First-principles data

BEEF-vdW on rescaled rev-vdW-DF2 geometries predicts that an interstitial O atom beneath the Ru(101̄0) surface (adsorbate density 14.4 O nm⁻² (10/cell), lowest-energy position of the weakest-bound atom for depths from 2.15 to 4.3 Å, remaining adsorbates on the surface) (remark: the same calculation in rev-vdW-DF2 missed its lab check on pure metals; reference state: metastable, as a structure with a displaced host atom lies lower) has an energy relative to O on the surface of 0.89 eV.
RPBE on rescaled rev-vdW-DF2 geometries gives O absorbed interstitially just under the Si-terminated Mo₃Si(110) surface (adsorbate density 10.3 O nm⁻² (7/cell), lowest-energy position of the weakest-bound atom for depths from 2.15 to 4.3 Å, remaining adsorbates on the surface) (remark: the same calculation in rev-vdW-DF2 missed its lab check on pure metals) an energy relative to O on the surface of 3.23 eV.
BEEF-vdW on rescaled rev-vdW-DF2 geometries predicts that an interstitial O atom beneath the Cu(100) surface (adsorbate density 5.1 O nm⁻² (3/cell), lowest-energy position of the weakest-bound atom for depths from 2.15 to 4.3 Å, remaining adsorbates on the surface) (remark: the same calculation in rev-vdW-DF2 missed its lab check on pure metals) has an energy relative to O on the surface of 1.62 eV.
rev-vdW-DF2 gives subsurface interstitial O under the Si/Ti-terminated Ti5Si3(0001) surface (the most weakly bound atom of an adsorbed layer of 4.2 O atoms/nm² (2 per cell), with the others left on the surface, most stable site 2.15 to 4.3 Å deep) (remark: this method missed its lab check on pure metals; run without spin, though it may be magnetic) an energy relative to O on the surface of -2.38 eV.
rev-vdW-DF2 predicts that subsurface interstitial O under the Si-terminated MnP-type RhSi(011) surface (b < a < c setting, least strongly bound O of an adlayer of 10.1 nm⁻² (8/cell), others kept on the surface, lowest-energy site at 2.15 to 4.3 Å depth) (remark: this method missed its lab check on pure metals; the layer reconstructs the surface, and other reconstructions may be lower; a whole plane shifted sideways, so it may depend on the slab's size; reference state: metastable, as a structure with a displaced host atom lies over 1 eV lower) has an energy relative to O on the surface of 0.85 eV.